1. tetragonal CdHg2MgTe4 (I-42m): r2SCAN+rVV10 density 6.34 g/cm³, energy above competing phases 11 meV/atom, cohesive energy 2.29 eV/atom
2. rhombohedral CHfNTi (R3m): DFT-r2SCAN density 9.55 g/cm³, energy above competing phases 53 meV/atom, cohesive energy 7.35 eV/atom, states at Fermi level 0.30 per eV per atom
3. melilite-type MnO7Si2Sr2: r2SCAN+U+rVV10 density 3.91 g/cm³, energy above competing phases -14 meV/atom
4. tetragonal Ce2MgNi2 (P4/mbm): r2SCAN+rVV10 density 6.99 g/cm³, energy above competing phases 99 meV/atom, cohesive energy 4.28 eV/atom, states at Fermi level 1.28 per eV per atom
5. Sr2Ga3Al (P-6m2): DFT-r2SCAN density 4.34 g/cm³, energy above competing phases 3 meV/atom, cohesive energy 3.14 eV/atom, states at Fermi level 0.41 per eV per atom
6. orthorhombic Dy4NiRh3 (Pmmm): DFT-r2SCAN density 10.87 g/cm³, energy above competing phases 16 meV/atom, states at Fermi level 0.49 per eV per atom
7. TaSiAs (P4/nmm): DFT-r2SCAN density 9.77 g/cm³, energy above competing phases -48 meV/atom, cohesive energy 5.71 eV/atom, states at Fermi level 0.24 per eV per atom
8. Ti4Zn3Al (Pmmm): r2SCAN+rVV10 density 5.58 g/cm³, energy above competing phases -1 meV/atom, cohesive energy 3.87 eV/atom, states at Fermi level 0.45 per eV per atom